Computed values

Task: estimate the r2SCAN+rVV10 result for hexagonal HfI3 (hafnium triiodide) (P6_3/mcm).
Answer: D_calc 6.26 g/cc, decomposition energy ΔEd (compound minus competing phases) -38 meV atom⁻¹, cohesive energy per atom 3.76 eV per atom and density of states at the Fermi level 0.33 per eV per atom

Task: estimate the r²SCAN result for trigonal ZrTi3Sb4 (P-3m1).
Answer: D_calc 6.55 g/cc, decomposition energy ΔEd (compound minus competing phases) 4 meV atom⁻¹, cohesive energy per atom 4.36 eV per atom and density of states at the Fermi level 0.79 per eV per atom